Simulation summary

InGaZnO₄ quenched into the amorphous state at 3 K ps⁻¹, O atom (bonded to 2 In, 1 Ga and 1 Zn; 3.87 Å from the defect) at interstitial H (charge -1; as a hydroxyl; nearest metals Zn at 2.3 Å, Ga at 2.3 Å, In at 2.5 Å, Ga at 2.8 Å and In at 2.8 Å)
functional: HSE06 on r²SCAN geometries
remark: such values missed their lab check; a learned potential made the glass; it may ionize in a larger cell; metals trap two of the electrons, and in HSE06 such forms are almost never as stable as charge +1
quadrupole coupling C_Q of ¹⁷O: -2.61 MHz